Computed values

Q: What does HSE06 give for a complex of a F interstitial and O-site N (F_i–N_O) in α-quartz SiO2 (charge -1, spin 1/2, about C1 symmetry, nucleus: O with 2 Si at 1.61 to 1.62 Å, 2.8 Å from the atom with the most spin)?
A: The net p spin on the atom (in its PAW sphere) is 0.013 electrons.

Task: estimate the LAK on r2SCAN geometries result for a Zn atom (bonded to 5 O at 1.94 to 2.18 Å) in low-density non-crystalline InGaZnO4 (mass density 4.75 g/cm³) (defect-free, quenched sample 3) (remark: such values missed their lab check; a learned potential made the glass; the sign means little, as η is near 1).
Answer: quadrupole coupling C_Q of ⁶⁷Zn 9.0 MHz

Q: What does r2SCAN give for a vacancy of Be next to interstitial H in wurtzite BeO (P63mc) (charge -1) (remark: such values missed their lab check)?
A: The initial-state O 1s binding-energy shift from the perfect crystal (one atom 1.3 Å from the defect's centre) is 0.66 eV, the initial-state O 1s binding-energy shift from the perfect crystal (mean over 3 atoms 1.9 Å from the defect's centre) is -1.98 eV and the initial-state O 1s binding-energy shift from the perfect crystal (one atom 2.6 Å from the defect's centre) is -0.62 eV.

Q: What does harmonic transition-state theory on optB88-vdW//rev-vdW-DF2 give for cleavage of hydrogen from surface-bound CH3NCH2, with CH3NCH and H both staying adsorbed, on NbSi2(10-12) terminated by silicon (remark: the same calculation in rev-vdW-DF2 missed its lab check on barriers)?
A: The log10 of the forward rate constant in s⁻¹ (200 °C) is 7.0, the log10 of the forward rate constant in s⁻¹ (300 °C) is 8.1, the log10 of the forward rate constant in s⁻¹ (400 °C) is 8.8, the log10 of the backward rate constant in s⁻¹ (300 °C, per site at unit coverages) is 6.5 and the log10 of the reaction probability per collision from the gas (300 °C) is 0.0.

Q: What does harmonic transition-state theory on rev-vdW-DF2 give for the conversion of Mo(NH2)F4* and H* to Mo(NH2)F3* and HF* on the mixed Mo–N termination of β-Mo2N(001) (remark: this method missed its lab check on barriers; the barrier may be too low, as DFT didn't follow the whole path)?
A: The log10 of the forward rate constant in s⁻¹ (200 °C, per site at unit coverages) is -8.1, the log10 of the forward rate constant in s⁻¹ (300 °C, per site at unit coverages) is -4.2, the log10 of the forward rate constant in s⁻¹ (400 °C, per site at unit coverages) is -1.4 and the log10 of the backward rate constant in s⁻¹ (300 °C, per site at unit coverages) is 5.6.

Q: What does r2SCAN+rVV10//rev-vdW-DF2 give for the reaction Ir(CF3C(O)CC(CF3)O)(CO)2* → Ir(CO)2* + CF3C(O)CC(CF3)O* on Ir(111) (remark: the same calculation in rev-vdW-DF2 missed its lab check; the barrier may be far too high, as the path may not begin at the reactant's lowest pose)?
A: The activation barrier from the adsorbed reactant is 0.53 eV.

Q: What does PBEsol give for polar orthorhombic ZrO2 with Ti substituting for 6.25% of the cations ((001) film at -3% biaxial strain, one quasi-random Zr30Ti2O64 cell) (remark: not checked against measurements)?
A: The computed band gap (counting any defect levels) is 3.1 eV.

Q: What does transition-state theory on r2SCAN-D4//PBE0-D3(BJ) give for the gas-phase reaction SiH2Br2 + HF → SiH2FBr + HBr (remark: not checked against measurements; the barrier from the reactants' complex may be much higher)?
A: The log10 of the rate per molecule in s⁻¹ under 100 Pa of the co-reactant (200 °C) is -6.5, the log10 of the rate per molecule in s⁻¹ under 100 Pa of the co-reactant (300 °C) is -4.8 and the log10 of the rate per molecule in s⁻¹ under 100 Pa of the co-reactant (400 °C) is -3.6.

Task: estimate the LDA result for indium-doped wurtzite AlN (8.33% of cation sites) ((0001) film at 0% biaxial strain, one quasi-random Al44In4N48 cell, uniform polarization reversal through the layered hexagonal structure) (remark: the same calculation in r2SCAN+rVV10 missed its lab check; real films switch at far lower fields).
Answer: intrinsic coercive field from the path's steepest slope (forward) 38.2 MV/cm and intrinsic coercive field from the path's steepest slope (backward) 38.1 MV/cm

Q: What does HSE06 give for a vacant O site near the interface of (001)-oriented monoclinic HfO2 on amorphous SiO2 (6.2 Å into the amorphous SiO2 from interface 2, at a site bonded to 2 Si) (remark: one site in one model; a metastable level; includes a wider rearrangement of the stack; not converged with the cell's size; this method missed its lab check)?
A: The vertical level above valence band of monoclinic HfO2 (charge +2 to +1) is 5.60 eV, the relaxation energy after the vertical transition (charge +2 to +1) is 2.35 eV, the vertical level above valence band of monoclinic HfO2 (charge +1 to +2) is 1.07 eV, the relaxation energy after the vertical transition (charge +1 to +2) is 2.19 eV and the mass-weighted displacement ΔQ between the charge states (+2/+1) is 3.3 amu^½ Å.

Task: estimate the ωB97M-V//ωB97X-D3(BJ) result for the gas-phase dissociation SrCp⁺ → Sr⁺ + Cp (remark: not checked against measurements).
Answer: dissociation energy at 0 K 3.85 eV

Task: estimate the PBEsol result for the band of the bend of GeH bonded to three Si (2 modes per cell) at the reacting site after the step SiH2Cl2(g) → SiHCl2* + H* (at neighbouring atoms of two dimers in one row (bare Ge and bare Ge)) on clean Si(001)-2×1 (2.4 nm² cell) (remark: not checked against measurements; the product may have lower forms).
Answer: infrared intensity (per cell, field normal to the surface) 0.0 km/mol

Q: What does HSE06-D3//r2SCAN+rVV10 give for HF adsorbed on Ge(100)-(2×1), with one H on each dimer atom (coverage 0.78 per nm², intact) (remark: not checked against measurements)?
A: The adsorption energy (negative if bound) is -0.20 eV.

Q: What does r2SCAN+rVV10 give for layered hexagonal (held flat) GaN (clamped to the wurtzite phase's (0001) plane at -2% biaxial strain)?
A: The effective coordination number of Ga is 3.0, the mean bond length of Ga is 1.797 Å, the effective coordination number of N is 3.0 and the mean bond length of N is 1.797 Å.

Task: estimate the optB88-vdW//rev-vdW-DF2 result for the reaction CCHCCCH(C)O* → CCHCC* + CCHO* on Ru(10-15) (remark: the same calculation in rev-vdW-DF2 missed its lab check).
Answer: activation barrier from the adsorbed reactant 0.52 eV

Task: estimate the ωB97X-D3(BJ) result for gaseous AsF2⁻ (singlet, anion of: arsenic difluoride).
Answer: Hirshfeld charge on the As atom -0.35 e and Hirshfeld charge on each F atom -0.32 e

Q: What does r2SCAN ΔSCF on r2SCAN+rVV10 geometries give for a B atom (bonded to 4 H and B) of intact adsorbed B2H6 on bare W(110) (coverage 0.88 per nm²) (remark: not checked against measurements; partly dissociated, with a bond stretched by over 18%; at best metastable, as a reacted form is lower)?
A: The core-level B 1s binding-energy shift (relative to B bonded to 4 H and B in gaseous B2H6, after adding the adsorbate-free surface's work function) is -3.15 eV, the initial-state part of the B 1s shift (relative to B bonded to 4 H and B in gaseous B2H6, after adding the adsorbate-free surface's work function) is -0.13 eV and the final-state (screening) part of the B 1s shift (relative to B bonded to 4 H and B in gaseous B2H6, after adding the adsorbate-free surface's work function) is -3.02 eV.

Q: What does harmonic transition-state theory on RPBE//rev-vdW-DF2 give for the reaction Mo(CH2CHCH2)Cp(CO)2* → Mo(CH2CHCH)Cp(CO)2* + H* on Mo(110) precovered with 4.6 H per nm² (1.75 nm² cell) (remark: may be too fast, as any rise to the separated fragments isn't counted)?
A: The log10 of the reaction probability per collision from the gas (300 °C, if the layer doesn't block it) is 0.0.

Task: estimate the r2SCAN+rVV10 result for an unsupported (110) nanosheet comprising 8 cationic layers of m-HfO2 (P21/c) (with 5 H2O taken up on each face per 38 Å² cell) (remark: this method missed its lab check).
Answer: surface energy (mean of both faces, relative to the crystal and free H2O at 0 K) -0.9 J/m² and energy change from the bare film (per H2O taken up, negative if favorable) -1.329 eV

Task: estimate the r2SCAN+rVV10//rev-vdW-DF2 result for a TiSi(101) slab (Pnma, orthorhombic) (outer planes as cut: TiSi/Si/Si/Si at depths of 0.0/0.4/1.2/1.5 Å, axes: 6.5 × 3.6 × 5.0 Å) (remark: not checked against measurements).
Answer: surface energy (at mid-range chemical potentials) 2.1 J/m²

Task: estimate the one-shot HSE06 on r2SCAN+rVV10 orbitals and geometries result for a free-standing (-111) film of 6 cation layers cut from monoclinic (P21/c) HfO2 (bare, doped with 2 Sc for Hf and 1 O vacancy per 44 Å² cell, dopants in the outermost cation layer) (remark: not checked against measurements).
Answer: solution energy (taking up bixbyite Sc2O3 and giving off monoclinic HfO2) 0.074 eV per Sc

Q: What does r2SCAN give for an O atom (bonded to 1 In and 3 Zn at 2.00 to 2.08 Å) in amorphous In-Ga-Zn oxide (In:Ga:Zn = 4:2:3) (defect-free, quenched sample 5) (remark: such values missed their lab check; a learned potential made the glass)?
A: The quadrupole coupling C_Q of ¹⁷O is -2.02 MHz and the field-gradient asymmetry η is 0.84.

Task: estimate the PBEsol ΔSCF on r2SCAN geometries result for a complex of a N antisite on the O site and a N antisite on the O site (N_O–N_O) in Si2N2O (Cmc21, orthorhombic) (charge 0, atom: Si with 4 N at 1.70 to 1.74 Å, 1.7 Å from the defect) (remark: such values missed their lab check; the frozen core may make Si's shifts 10 to 20% too large).
Answer: core-level Si 2p binding-energy shift (relative to the perfect crystal) -0.41 eV

Task: estimate the LAK on r2SCAN geometries result for an O atom (bonded to 3 In at 2.07 to 2.25 Å) in amorphous In-Ga oxide (In:Ga = 3:1) (defect-free, quenched sample 4) (remark: such values missed their lab check; a learned potential made the glass).
Answer: quadrupole coupling C_Q of ¹⁷O -3.01 MHz